Calculated properties

r²SCAN gives cubic TiCoPr2O6 (space group Fm-3m, no. 225) a net magnetization of 0.50 μ_B/atom. GGA-PBE predicts that orthorhombic NiNaKF4 (space group Fmm2, no. 42) (at 2.5 GPa) has a net magnetization of 0.00 μ_B/atom. Measurements on Co (Fm-3m) find a saturation moment per atom of 1.7 μB (fcc, approximate value). GGA-PBEsol predicts that Co (space group Fm-3m) has a net magnetization of 1.61 μ_B/atom. PBE+U predicts that triclinic Fe3Rb2Cs2O5 (space group P-1, no. 2) has a net magnetization of 0.00 μ_B/atom. GGA-PBE predicts that tetragonal CoLa2SiO6 (space group P4/mmm, no. 123) has a net magnetization of 0.14 μ_B/atom. GGA-PBEsol predicts that tetragonal NiCoFe2 (space group P4/mmm, no. 123) (-1% biaxial strain in the (001) plane) has a net magnetization of 2.01 μ_B/atom. PBE+U gives Ni5CdO8 (space group P1) a net magnetization of 0.14 μ_B/atom. LDA predicts that tetragonal Ni3V (space group I4/mmm, no. 139) (on the lattice of VPd3) has a net magnetization of 0.00 μ_B/atom. LDA gives tetragonal VHfO4 (space group I-4m2, no. 119) a net magnetization of 0.15 μ_B/atom. AM05 gives tetragonal Ni3Pt3Fe2 (space group P4mm, no. 99) a net magnetization of 1.14 μ_B/atom. HSE gives triclinic VNaOH3 (space group P-1, no. 2) (remark: not the ground state) a net magnetization of 0.17 μ_B/atom. r²SCAN predicts that rhombohedral barium manganite (space group R3m, no. 160) (+4.5% biaxial strain in the (0001) plane, other dimensions held) has a net magnetization of 0.20 μ_B/atom.